DFT results

According to PBEsol, neutral antisite Cu on the Bi sublattice (CuBi) in BiCu [No. 194] (32-atom cell, Bi-rich) (remark: doubtful: it includes the strain energy of another functional's geometry) has an E<sub>form</sub> of 0.8 eV.

At the PBE level, a neutral Ge-on-Se antisite (site 7 of 7) in GeBi3SbSe7 [P3m1] (36-atom cell, from the pure elements) (remark: doubtful: it includes the strain energy of another functional's geometry) shows an E<sub>form</sub> of 2.1 eV.

According to PET-OMAD-S (machine-learned potential), a neutral B interstitial in beta′-ZnAg [Pm-3m] (32-atom cell, Ag-rich) has an E<sub>form</sub> of 2.5 eV.

According to AM05, neutral antisite Mg on the Ge sublattice (MgGe) in Mg<sub>2</sub>TiGeO<sub>6</sub> [No. 146] (40-atom cell, from the pure elements) (remark: doubtful: it includes the strain energy of another functional's geometry) has an E<sub>form</sub> of 2.3 eV.

At the PET-OMAD-S (machine-learned potential) level, neutral antisite C on the Ge sublattice (CGe) (next to 3 C) in Ge<sub>3</sub>C [No. 156] (36-atom cell, C-rich) shows an E<sub>form</sub> of 4.9 eV.

At the LDA level, a neutral S self-interstitial (S<sub>i</sub>) in pyrite-type copper disulfide (24-atom cell, S-rich) (remark: doubtful: it includes the strain energy of another functional's geometry) shows an E<sub>form</sub> of 1.4 eV.

At the PET-OMAD-S (machine-learned potential) level, a neutral Si vacancy (VSi) (next to 3 C) in silicon carbide [No. 38] (under +3% of biaxial strain in the (001) plane (on the ordered crystal's own axes), 32-atom cell, Si-rich) shows an E<sub>form</sub> of 4.7 eV.

At the SevenNet-l3i5 (machine-learned potential) level, a neutral In vacancy in MgInAlO4 [Imma] (28-atom cell, from the pure elements) shows an E<sub>form</sub> of 7.5 eV.

According to PET-MAD-S 1.6 (machine-learned potential), neutral antisite Ta on the Nb sublattice (TaNb) in TaNb<sub>2</sub>N<sub>3</sub> [No. 187] (24-atom cell, from the pure elements) has an E<sub>form</sub> of 0.0 eV.

According to PET-OMat-S (machine-learned potential), a neutral C vacancy (VC) in HfWCN [No. 156] (36-atom cell, from the pure elements) has an E<sub>form</sub> of 2.7 eV.

At the PBE level, a neutral In vacancy (next to 3 As and 1 Sb) in In3GaAs2Sb2 [R3m] (32-atom cell, from the pure elements) shows an E<sub>form</sub> of 2.6 eV.

At the PBEsol level, a neutral Al-on-Ni antisite in RuCoNiAl [F-43m] (32-atom cell, from the pure elements) shows an E<sub>form</sub> of -1.9 eV.

At the SevenNet-l3i5 (machine-learned potential) level, a neutral Zr vacancy in ZrO2 [P42/nmc] (24-atom cell, O-rich) shows an E<sub>form</sub> of 5.9 eV.

According to PBEsol, neutral antisite Mg on the vanadium sublattice (Mg<sub>V</sub>) in magnesium metavanadate [No. 12] (27-atom cell, from the pure elements) has an E<sub>form</sub> of 4.8 eV.

At the PBE+D3(BJ) level, a neutral S vacancy (VS) in HfSSe [No. 156] (under +1% of biaxial strain in the (0001) plane, 27-atom cell, from the pure elements) shows an E<sub>form</sub> of 4.1 eV.

At the PET-OMat-S (machine-learned potential) level, a neutral Li interstitial (Li<sub>i</sub>) in ordered Sn<sub>0.25</sub>Si<sub>0.25</sub>Ge<sub>0.5</sub> [No. 156] (36-atom cell, from the pure elements) shows an E<sub>form</sub> of -0.4 eV.

At the r²SCAN level, a neutral Nb vacancy in Hf3Nb2C5 [C2/m] (30-atom cell, from the pure elements) shows an E<sub>form</sub> of 7.3 eV.

At the PBE level, a neutral Sb vacancy (VSb) in rock-salt lanthanum antimonide [No. 225] (32-atom cell, La-rich) shows an E<sub>form</sub> of 0.5 eV.

According to LDA, a neutral Ge-on-Ti antisite in TiGeSi [C2/c] (36-atom cell, from the pure elements) (remark: doubtful: it includes the strain energy of another functional's geometry) has an E<sub>form</sub> of 4.0 eV.

According to optB88-vdW, a neutral Te vacancy (site 1 of 4) in MoWTe4 [P-1] (24-atom cell, from the pure elements) (remark: doubtful: it includes the strain energy of another functional's geometry) has an E<sub>form</sub> of 2.8 eV.

At the optB88-vdW level, a neutral Te vacancy (site 2 of 6) in Ge3Bi2Te6 [Cm] (33-atom cell, from the pure elements) shows an E<sub>form</sub> of 2.0 eV.

At the rSCAN level, neutral antisite Mo on the Zr sublattice (MoZr) in cubic Laves phase ZrMo<sub>2</sub> (24-atom cell, Zr-rich) (remark: doubtful: it includes the strain energy of another functional's geometry) shows an E<sub>form</sub> of 2.0 eV.

According to r²SCAN, neutral antisite Pd on the Cd sublattice (PdCd) in Li<sub>2</sub>CdPd [No. 225] (32-atom cell, from the pure elements) has an E<sub>form</sub> of -0.2 eV.

According to PBE, a neutral O self-interstitial (O<sub>i</sub>) in hafnium germanate [No. 65] (24-atom cell, from the pure elements) has an E<sub>form</sub> of 1.4 eV.

According to PBEsol, neutral antisite W on the Mo sublattice (WMo) in ordered TiMo<sub>0.5</sub>W<sub>0.5</sub>H [No. 8] (24-atom cell, from the pure elements) has an E<sub>form</sub> of 0.1 eV.

At the r²SCAN level, a neutral Ta-on-Nb antisite in TaNbC2 [R-3m] (28-atom cell, from the pure elements) shows an E<sub>form</sub> of -0.1 eV.

At the r²SCAN level, a neutral S vacancy in AuCrS2 [R-3m] (32-atom cell, from the pure elements) (remark: doubtful: it includes the strain energy of another functional's geometry) shows an E<sub>form</sub> of 2.4 eV.

At the PBE level, a neutral Sb vacancy in InGaAsSb [R3m] (28-atom cell, from the pure elements) shows an E<sub>form</sub> of 2.8 eV.

According to PBEsol, a neutral S self-interstitial (S<sub>i</sub>) in ordered HgS<sub>0.5</sub>Te<sub>0.5</sub> [No. 186] (32-atom cell, from the pure elements) has an E<sub>form</sub> of 1.7 eV.

According to rVV10, a neutral O vacancy (VO) (4-fold site) in cadmium metastannate [No. 155] (30-atom cell, from the pure elements) (remark: doubtful: it includes the strain energy of another functional's geometry) has an E<sub>form</sub> of 3.3 eV.

According to PBE, neutral antisite Ge on the Si sublattice (GeSi) (site 4 of 4) in ordered Ge<sub>0.2</sub>Si<sub>0.8</sub>C [No. 156] (40-atom cell, from the pure elements) (remark: doubtful: it includes the strain energy of another functional's geometry) has an E<sub>form</sub> of 1.4 eV.

At the r2SCAN+D3(BJ)+SOC level, a neutral H interstitial (H<sub>i</sub>) in ordered WGe<sub>0.5</sub>Si<sub>1.5</sub> [No. 65] (24-atom cell, from the pure elements) (remark: doubtful: it includes the strain energy of another functional's geometry) shows an E<sub>form</sub> of 1.5 eV.